Computed values

Within DFT-PBEsol, wurtzite GaN alloyed with Y at 8.33% of the cation sites (film orientation (0001), biaxial strain -2%, one Ga44Y4N48 SQS, switching path: uniform, via layered hexagonal) is found to have a ferroelectric polarization Ps along c, half of the total reversal 2P_s of 135.9 μC/cm². Within DFT-PBEsol, wurtzite AlN alloyed with Gd at 16.7% of the cation sites (film orientation (0001), biaxial strain +3%, one Al40Gd8N48 SQS, switching path: uniform, via layered hexagonal) is found to have a ferroelectric polarization Ps along c, half of the total reversal 2P_s of 104.4 μC/cm². w-GaN:Sc with Sc at 33.3% of cation sites, filling adjacent (0001) cation layers successively (homogeneous ferroelectric switching via the layered hexagonal (h-BN-like) state, Ga32Sc16N48 supercell, zero external stress) was studied in DFT (LDA), where its ferroelectric polarization Ps along c, half of the total reversal 2P_s equals 122.9 μC/cm². Within DFT (LDA), wurtzite Al0.83Sc0.17N alloyed with Y at 8.33% of the cation sites (0 GPa, one Al36Sc8Y4N48 quasirandom supercell, spatially uniform +P to −P switching through P6_3/mmc) is found to have a ferroelectric polarization Ps along c, half of the total reversal 2P_s of 114.7 μC/cm². Within r2SCAN+rVV10, wurtzite ZnO alloyed with Mg at 33.3% of the cation sites (film orientation (0001), biaxial strain 0%, one Zn32Mg16O48 SQS, switching path: uniform, via layered hexagonal) is found to have a ferroelectric polarization Ps along c, half of the total reversal 2P_s of 82.5 μC/cm², a mean anion travel with respect to the cation sublattice of 1.206 angstrom and a Z* of an anion averaged over its travel of -2.00 e. Within DFT-PBEsol, wurtzite Al0.75Sc0.25N alloyed with Ga at 8.33% of the cation sites (film orientation (0001), biaxial strain 0%, one Al32Sc12Ga4N48 SQS, switching path: uniform, via layered hexagonal) is found to have a ferroelectric polarization Ps along c, half of the total reversal 2P_s of 117.1 μC/cm². Within DFT-r2SCAN, the polar o-phase of HfO2 (Pca2₁) (+2% biaxially strained (011) film, homogeneous polarization reversal by polar/spacer layer interchange) (remark: not checked against measurements) is found to have a ferroelectric polarization Ps along c, half of the total reversal 2P_s of 45.6 μC/cm². wurtzite Ga0.75Sc0.25N alloyed with Gd at 2.08% of the cation sites (0 GPa, one Ga35Sc12GdN48 quasirandom supercell, spatially uniform +P to −P switching through P6_3/mmc) was studied in r2SCAN+rVV10, where its ferroelectric polarization Ps along c, half of the total reversal 2P_s equals 119.9 μC/cm², its mean anion travel with respect to the cation sublattice equals 1.212 angstrom and its Z* of an anion averaged over its travel equals -3.00 e. wurtzite AlN with Sc on 41.7% of the cation sites ((0001) film at -1% biaxial strain, one quasi-random Al28Sc20N48 cell, uniform polarization reversal through the layered hexagonal structure) was studied in r2SCAN+rVV10, where its ferroelectric polarization Ps along c, half of the total reversal 2P_s equals 110.2 μC/cm², its mean anion travel with respect to the cation sublattice equals 1.075 angstrom and its Z* of an anion averaged over its travel equals -3.01 e. wurtzite AlN alloyed with B at 16.7% of cation sites, where B-containing and B-free basal cation planes alternate (homogeneous ferroelectric switching via the layered hexagonal (h-BN-like) state, Al40B8N48 supercell, zero external stress) was studied in DFT-PBEsol, where its ferroelectric polarization Ps along c, half of the total reversal 2P_s equals 143.6 μC/cm². Within DFT-PBEsol, wz-ZnO ((0001)-oriented film at -2% epitaxial strain, biaxial, uniform switching through the hexagonal layered (h-BN-type) phase) is found to have a ferroelectric polarization Ps along c, half of the total reversal 2P_s of 94.4 μC/cm². Within DFT-r2SCAN, wurtzite Ga0.75Sc0.25N alloyed with Y at 8.33% of the cation sites (0 GPa, one Ga32Sc12Y4N48 quasirandom supercell, spatially uniform +P to −P switching through P6_3/mmc) is found to have a ferroelectric polarization Ps along c, half of the total reversal 2P_s of 112.9 μC/cm². Within DFT-r2SCAN, wurtzite ZnO alloyed with Mg at 33.3% of the cation sites (0 GPa, one Zn32Mg16O48 quasirandom supercell, spatially uniform +P to −P switching through P6_3/mmc) is found to have a ferroelectric polarization Ps along c, half of the total reversal 2P_s of 82.2 μC/cm². Within DFT-r2SCAN, wurtzite AlN alloyed with Sc at 33.3% of the cation sites (film orientation (0001), biaxial strain +2%, one Al32Sc16N48 SQS, switching path: uniform, via layered hexagonal) is found to have a ferroelectric polarization Ps along c, half of the total reversal 2P_s of 96.8 μC/cm². Within DFT-r2SCAN, wurtzite ZnO alloyed with Mg at 66.7% of the cation sites (film orientation (0001), biaxial strain 0%, one Mg32Zn16O48 SQS, switching path: uniform, via layered hexagonal) is found to have a ferroelectric polarization Ps along c, half of the total reversal 2P_s of 78.4 μC/cm². Within DFT-PBEsol, wurtzite AlN with Sc on 8.33% of the cation sites ((0001) film at -1% biaxial strain, one quasi-random Al44Sc4N48 cell, uniform polarization reversal through the layered hexagonal structure) is found to have a ferroelectric polarization Ps along c, half of the total reversal 2P_s of 133.5 μC/cm².